According to r2SCAN+SOC, a neutral vacancy on the zinc sublattice (V$_{\mathrm{Zn}}$) in MoPd$_6$Zn (P4/mmm) (32-atom supercell, referenced to the pure elements) (remark: doubtful: it includes the strain energy of another functional's geometry) has a ΔE$_f$ of 2.30 eV.